- NiCl₂* dissociating to NiCl* and Cl* on δ-Ni₂Si(100) (b < a < c), Ni-terminated and precovered with 22.9 Ni/nm², supercell area of 1.05 nm²: RPBE//rev-vdW-DF2 (remark: this method puts whole depositions too far uphill; a bond is so stretched that an adsorbate may be little more than its pieces; an adsorbed state may be short-lived; it may split as it lands) ΔE_rxn (species adsorbed separately) -0.30 eV